Simulation summary

formula  symmetry  functional  result
MgCdSeTe  P3m1  DFT (PBEsol)  Hill-averaged shear modulus GH 12.86 GPa; aggregate Young's modulus Y (VRH) 35.12 GPa; elastic stiffness constant C11 61.11 GPa; elastic stiffness constant C12 35.96 GPa; elastic stiffness constant C13 31.55 GPa
CoPd3Si8  Pmmm  MACE-MPA-0 (machine-learned potential)  Hill-averaged shear modulus GH 13.09 GPa; aggregate Young's modulus Y (VRH) 38.06 GPa; νH 0.454; longitudinal wave speed cL in a polycrystal 5.376 km/s; transverse sound velocity vt of the polycrystalline aggregate 1.556 km/s; Debye temperature from elastic wave velocities 212.1 K
CsRbH2  P4/mmm  PET-OMat-S (machine-learned potential)  Hill-averaged shear modulus GH 7.09 GPa; aggregate Young's modulus Y (VRH) 17.86 GPa; elastic stiffness constant C11 43.03 GPa; elastic stiffness constant C12 -3.26 GPa; elastic stiffness constant C13 -2.59 GPa; elastic stiffness constant C33 42.03 GPa
In4Te2SeS  P3m1  MACE-MPA-0+D3(BJ) (machine-learned potential)  Hill-averaged shear modulus GH 10.96 GPa; aggregate Young's modulus Y (VRH) 28.38 GPa; elastic stiffness constant C11 48.81 GPa; elastic stiffness constant C12 18.25 GPa; elastic stiffness constant C13 11.81 GPa; elastic stiffness constant C33 32.46 GPa